Formula  Space group  System  Method  Remark  Result
cubic VAl$_{12}$  Im$\bar{3}$, no. 204  Ge replacing Al, 1 in 24  r2SCAN+SOC  doubtful: it includes the strain energy of another functional's geometry  substitution energy 0.10 eV
AgZnPO4  I-4  -  HSE  -  calculated smallest direct gap 4.337 eV
Pt2Al3  P-3m1  -  HSE  -  density of states within about 0.2 eV of the Fermi level 0.147 states/eV per atom
trigonal Sr$_{2}$NiCu$_{3}$Si$_{2}$  P3m1, no. 156  -  WC  doubtful: it includes the strain energy of another functional's geometry  formation energy -0.36 eV/atom
tetragonal RbKCaH$_{4}$  I4mm, no. 107  -  r²SCAN  -  volume 20.4 Å³/atom
rhombohedral La$_{8}$As$_{4}$PSe$_{3}$  R$\bar{3}$m, no. 166  K replacing La (next to 3 As and 3 Se), 1 in 16  r²SCAN  -  density of states within about 0.4 eV of the Fermi level 0.282 states/eV per atom
Sc4NiPt3Se14  R-3m  -  r²SCAN  -  volume 21.8 Å³/atom
TiWB2  Amm2  (110) surface, 5.5 Å film  WC  -  work function 4.31 eV